DFT-HSE06 predicts that the (001) face of silver selenate in Fddd (slab thickness = 15.7 Å) has a computed band gap of 2.50 eV.